Computed values

InNi6V (P4/mmm, tetragonal), neutral vacant In site (Va_In), pure-element reservoirs, 32-atom supercell by r2SCAN+rVV10 => defect formation energy 2.64 eV
SnIn6Au2 (P-3m1, trigonal), neutral vacant Sn site (Va_Sn), pure-element reservoirs, 36-atom supercell by r2SCAN+D3(BJ) (remark: doubtful: it includes the strain energy of another functional's geometry) => defect formation energy 0.79 eV
Ru15Rh (Amm2), neutral Ru vacancy (site 1 of 11), 48-atom cell, Ru-rich by HSE06 (remark: doubtful: it includes the strain energy of another functional's geometry) => defect formation energy 2.94 eV
Sc8Se (P-62m), neutral Sc vacancy (12-fold site), 27-atom cell, Se-rich by vdW-DF3-opt2 (remark: doubtful: it includes the strain energy of another functional's geometry) => defect formation energy 1.56 eV
VRbP2S7 (C2, monoclinic), neutral P self-interstitial (P_i), pure-element reservoirs, 33-atom supercell by MACE-MPA-0 (machine-learned potential) => defect formation energy 0.90 eV
Ni5Si2 (Cccm, orthorhombic), neutral vacant Si site (Va_Si), 28-atom host supercell, Si-rich regime by PBEsol (remark: doubtful: it relaxed to a cell whose proportions differ from the given one's by over 8%) => defect formation energy 3.32 eV
Ga4Zn3Sr2Ge (P-4m2, tetragonal), neutral Ge-on-Ga antisite (Ge_Ga) (site 3 of 3), pure-element reservoirs, 30-atom supercell by N12 (remark: doubtful: it includes the strain energy of another functional's geometry) => defect formation energy 0.13 eV
TiZrSi (P31m, trigonal), neutral Si-on-Ti antisite (Si_Ti), pure-element reservoirs, 27-atom supercell by PET-MAD-S 1.6 (machine-learned potential) => defect formation energy 0.66 eV